First-principles data

We ran PBE on the (010) face of α-V2O5 (film thickness 17.5 Å) and found that its ionization potential is 6.62 eV.
When the (11-20) face of ordered Ga0.5Al0.5P in P3m1 (film thickness 3.9 Å) is calculated with PBE, the ionization potential is 5.87 eV.